DFT results

[HSE06 hybrid DFT] MgHfNi4 in F-43m, -2.4% biaxial strain in the (001) plane: density of electronic states g(E) within roughly 0.2 eV on either side of the Fermi level = 0.390 states/eV per atom